Simulation summary

## GdIr3C [Pm-3m]
DFT (PBEsol) results
largest on-site spin moment: 6.781 Bohr magnetons